Calculated properties

- OH adsorbed on Si-terminated MnP-type RhSi(011) (axes b < a < c) precovered with 12.6 Si per nm², lateral cell area: 1.58 nm²: RPBE//rev-vdW-DF2 (remark: the same calculation in rev-vdW-DF2 missed its lab check on clean surfaces; the surface itself rearranges; the layer rearranges into a higher form than its reference, and a lower one may exist; the search may have missed a lower arrangement of the layer) formation energy relative to H2O(g) and H2(g) -0.73 eV, weakening of adsorption relative to the clean surface (positive if weaker) 0.22 eV
- O vacancy near the SiO2/Si0.75Ge0.25(001) interface, with Si0.75Ge0.25 strained to Si, 5.7 Å into the amorphous SiO2 from interface 1, total charge 0, reaction: Si-Si + a free H atom → Si• + H-Si, or a bridge of H: RPBE (remark: one path at one site in one model; the start is hardly a minimum; not checked against measurements) relative energy of the initial state, neutral site plus free H atom as reference 0.12 eV